Computed values

α-quartz SiO2 (P3221), Zr on Si's site next to Zr on Si's site, in its lowest form at each charge
functional: HSE06 hybrid DFT
remark: the supercell may bias an open shell's anisotropy; depends on the cell's size; not checked against measurements
change in defect formation energy at -1.5% volumetric strain under hydrostatic deformation, charge state +1, Fermi level at the VBM: 62 meV
change in defect formation energy at +1.5% volumetric strain under hydrostatic deformation, charge state +1, Fermi level at the VBM: -51 meV
formation enthalpy change of the defect in charge state +1 with -2% equibiaxial strain in the (001) plane, Fermi energy at the valence-band edge: 177 meV
formation enthalpy change of the defect in charge state +1 with +2% equibiaxial strain in the (001) plane, Fermi energy at the valence-band edge: -130 meV
ΔE_form (-1% strain, uniaxial stress ∥ [100], q = +1, E_F at VBM, most stable orientation): 4 meV
ΔE_form (+1% strain, uniaxial stress ∥ [100], q = +1, E_F at VBM, most stable orientation): -57 meV

clean monoclinic ZrO₂(1̄11) surface, P atom (bonded to 3 H, and to Zr of the surface) of intact adsorbed PH3, areal coverage of 0.75 per square nanometer
functional: r2SCAN ΔSCF on r2SCAN+rVV10 geometries
remark: its lab check passed, but had no case like this
BE(P 2p3/2) relative to E_vac of the surface prior to adsorption (single-line experimental calibration): 136.51 eV

single Mn adatom at an A step (with a square microfacet) of Mg(0001)
functional: transition-state theory on r2SCAN+rVV10
remark: this method missed its lab check on barriers; the adatom is metastable, as it's lower once it enters or rearranges the surface
hopping rate per path for step descent at 25 °C: 1.7e+07 s⁻¹
hopping rate per path for step descent at 100 °C: 1.8e+08 s⁻¹
hopping rate per path for step descent at 250 °C: 2.6e+09 s⁻¹
hopping rate per path for step descent at 400 °C: 1.1e+10 s⁻¹

La on Al's site with added H near the interface of amorphous Al2O3 on amorphous InGaZnO4, 1.1 Å into the amorphous Al2O3 from interface 1
functional: HSE06 hybrid DFT
remark: one site in one model
total spin moment in charge state +1: 0.00 Bohr magnetons

Al(N(CH3)2)(Me-amd) adsorbed on Al-terminated Ni2Al3(10-11), Me-amd: N,N'-dimethylacetamidinate
functional: rev-vdW-DF2
shortest adsorbate-surface Al-Al bond length: 2.54 angstrom
shortest adsorbate-to-substrate N–Al bond distance: 2.00 angstrom
shortest adsorbate-to-substrate C–Al bond distance: 2.05 angstrom
longest Al–N bond in the adsorbed species: 1.97 angstrom
longest C–N bond in the adsorbed species: 1.55 angstrom
Al–C bond distance in the adsorbate: 2.53 angstrom

additional ruthenium atom in the amorphous GeSe matrix, E_F − E_VBM = E_g/2
functional: r2SCAN meta-GGA
remark: not checked against measurements; a learned potential made the glass
lowest-energy charge state: 0.00 e

wurtzite AlN, Li_Al–Li_Al complex, charge -1, spin 1/2, about C1 symmetry, nucleus: Li with 4 N at 1.88 to 2.03 Å, part of the defect, 1.95 Å from the atom with the most spin
functional: HSE06 hybrid DFT
remark: the ground state is unsure
⁷Li Fermi contact coupling A_iso: -5.15 MHz
anisotropic ⁷Li hyperfine constant b (A∥ = a + 2b): -2.45 MHz
⁷Li quadrupole coupling constant (QCC): 0.39 MHz
EFG asymmetry parameter η: 0.80
spin density integrated over the atom's Voronoi cell: 0.044 electrons
p-orbital spin population in the atom's PAW sphere: 0.004 electrons

amorphous In-Ga-Zn-O (In:Ga:Zn = 5:1:6), O atom (bonded to 1 In, 1 Ga and 2 Zn; to 1 In, 1 Ga and 1 Zn without the defect; 3.66 Å from the defect) at an O vacancy holding one H (charge +1; as H on metal; the missing O was bonded to 2 In and 2 Zn; nearest metals Zn at 2.0 Å, In at 2.1 Å, In at 2.1 Å, Ga at 3.7 Å and Ga at 3.7 Å)
functional: LAK on r2SCAN geometries
remark: such values missed their lab check; a learned potential made the glass; includes a lasting rearrangement of the glass
C_Q (e²qQ/h) of ¹⁷O: 2.51 MHz

trigonal Ta₂N (P3̄1m, No. 162), Pt_Ta center, chemical potentials bounded by the elemental phases or spontaneous vacancy formation, competing compounds not considered
functional: optB86b-vdW on r2SCAN geometries
remark: not checked against measurements
defect formation energy of dissolved Pt, Ta-rich chemical potentials, bulk Pt reference: 2.41 eV
defect formation energy of dissolved Pt, N-rich chemical potentials, bulk Pt reference: 0.86 eV

CHOH adsorbed on Ir(211) precovered with 1.6 acac per nm², 1.82 nm² cell, acac: acetylacetonate
functional: RPBE//rev-vdW-DF2
remark: the same calculation in rev-vdW-DF2 missed its lab check on clean surfaces; the layer has a lower arrangement that the search missed; the search may have missed a lower arrangement of the layer; the clean surface's cell may differ in width
ΔΔE_ads vs. clean surface (positive = weaker binding): 0.03 eV

wurtzite GaN (P6₃mc, No. 186), Mn_Ga–Si_Ga complex, charge 0, spin 5/2, about Cs symmetry, nucleus: Ga with 4 N at 1.91 to 1.96 Å, 3.18 Å from the atom with the most spin
functional: PBEsol on HSE06 geometries
nuclear quadrupole coupling constant (NQCC) of gallium-69: -10.0 MHz
spin density integrated over the atom's Voronoi cell: 0.013 electrons

GaN (P63mc) with In on 6.25% of the Ga sites (2.7×10²¹ cm⁻³), periodic array of neutral dopants, at the undoped r2SCAN lattice, no spin-orbit coupling
functional: LAK on r2SCAN geometries
remark: not checked against measurements
CB group velocity divided by that of the pristine host, corrected for supercell folding and taken at the level one electron per impurity atom would reach: 0.98
Bloch spectral weight of the unfolded CB where E_F would lie if each dopant donated one electron: 96 %
In-projected weight of the conduction band at the E_F expected for one electron per dopant: 6.3 %
projected weight of the undoped conduction band on the atom to be replaced, at the level one electron per dopant would reach: 2.3 %

amorphous In-Ga-Zn-O (In:Ga:Zn = 2:1:2), O atom (bonded to 2 In and 1 Ga; 3.49 Å from the defect) at an O vacancy (charge +2; the missing O was bonded to 2 In and 1 Zn; nearest metals In at 2.3 Å, Zn at 2.6 Å, Zn at 2.8 Å, In at 2.9 Å and Zn at 3.2 Å)
functional: HSE06 on r2SCAN geometries
remark: such values missed their lab check; a learned potential made the glass
C_Q (e²qQ/h) of ¹⁷O: 5.77 MHz

gas-phase protolysis of the aluminum complex Al(CH₃CH(CH₃)O)(CH₃)₂ by CH₃CH₂OH to give Al(CH₃CH(CH₃)O)(CH₃CH₂O)(CH₃) + CH₄
functional: PBE0-D3(BJ)//ωB97X-D3(BJ)
Δ_rH(298 K): -134.7 kJ/mol

Si(110):H (1 H per top Si), etch step (*Si)(*SiH)Si(OH)2 + H2O(g) → (*SiH)Si(OH)3 + *SiH (H2O breaking the Si-Si back bond; once the site has reacted with 1 H2O), periodic slab with a lateral area of 1.25 nm²
functional: HSE06-D3(BJ)//r2SCAN+rVV10 with a CCSD(T) cluster correction
remark: not checked against measurements
pre-reaction adsorption energy (negative = favorable): -0.45 eV
product energy relative to the separated reactants: -1.53 eV

WF₆_ad on the Si termination of tetragonal WSi₂(112) already bearing Cl adatoms at an areal density of 6.4 nm⁻², simulation cell of 1.24 nm² in the surface plane
functional: RPBE//rev-vdW-DF2
remark: the same calculation in rev-vdW-DF2 missed its lab check on clean surfaces; the surface itself rearranges; the layer has a lower arrangement that the search missed; may include a further rebuilding of the surface
E_ads (negative if bound): 0.24 eV

hexagonal Co (P6₃/mmc, No. 194), randomly located boron interstitial defects (B_i), c = 12.0/100 per lattice site, FM starting guess
functional: LDA on PBEsol geometries
remark: from only two cells; many defects may have changed form on relaxing; a cell changed shape, which a film might not allow
density of states at the Fermi level: 0.98 states/(eV atom)

single Pd adatom at a close-packed step of Ag(100)
functional: DFT (PBEsol)
ΔE(terrace → step foot): -0.393 eV

non-crystalline In-Zn oxide of metal composition In:Zn = 1:2, In atom (bonded to 6 O at 2.13 to 2.23 Å), undefected host, quenched structure no. 7
functional: r2SCAN with semicore states
remark: such values missed their lab check, which had only other elements; a learned potential made the glass
nuclear quadrupole interaction constant C_Q(¹¹⁵In): 82 MHz

short-circuited MoSi₂(110)/wurtzite AlN(0001)/MoSi₂(110) capacitor, 8 cation planes thick, tetragonal MoSi2 strained to fit the film, abrupt single-domain model, polarized from bottom to top, with one N vacancy in the outermost layer at the bottom interface, one per 75 Å², neutral cell
functional: r2SCAN+rVV10
remark: not checked against measurements; an electrode reconstructed
energy of vacancy formation (uncorrected, N₂ reservoir at 0 K): 3.72 eV
net electrons gained by the bottom electrode's host atoms from the defect (QTAIM): 1.88
excess Bader electron count due to the defect, summed over the top electrode's own atoms: 0.01

V atom occupying an Ir site in amorphous Ir₄₅Ta₅₅, arithmetic mean over sites
functional: r2SCAN meta-GGA
remark: not checked against measurements; a learned potential made the glass; only 2 sites gave a value
site-substitution energy against elemental bulk V and Ir: 0.80 eV

uncovered Pt(111) surface, reaction AlCl3 → AlCl2* + Cl* (dissociative adsorption), 1.07 nm² slab cell
functional: transition-state theory on r2SCAN+rVV10
remark: this method missed its lab check on barriers; its electronic state is in doubt
log10(k/s⁻¹) from the adsorbed state at 100 °C: 8.1
log10(k/s⁻¹) from the adsorbed state at 200 °C: 9.1
log10(k/s⁻¹) from the adsorbed state at 300 °C: 9.8
log10(k/s⁻¹) from the adsorbed state at 400 °C: 10.3

Ni(CH₂CHCH)(ads) → Ni(ads) + CH₂CHCH(ads) on NiAl(110), mixed Al/Ni termination, Al(CH₃) precoverage 6.4 nm⁻², simulation cell of 0.94 nm² in the surface plane
functional: harmonic transition-state theory on optB88-vdW//rev-vdW-DF2
remark: the same calculation in rev-vdW-DF2 missed its lab check on clean surfaces' barriers; the layer rearranges into a higher form than its reference, and a lower one may exist; an adsorbed state may be short-lived
log10(k_f/s⁻¹) at 200 °C: 7.8
log10(k_f/s⁻¹) at 300 °C: 8.8
log10(k_f/s⁻¹) at 400 °C: 9.4
log₁₀(k_−1/s⁻¹), reverse step, per site with θ = 1 for each reacting adsorbate, T = 300 °C: 9.2

bare W(110), C atom (bonded to H and 2 C, and to 2 W of the surface) of intact adsorbed tricarbonyl(1,3-cyclohexadiene)ruthenium, coverage 0.88 per nm²
functional: PBEsol ΔSCF on r2SCAN+rVV10 geometries
remark: not checked against measurements; partly dissociated, with a bond stretched by over 18%
core-level C 1s binding-energy shift (relative to C bonded to H, 2 C and Ru in gaseous Ru(chd)(CO)3, 1.41, 1.43 and 2.19 Å from its heavy neighbours, after adding the adsorbate-free surface's work function): -1.48 eV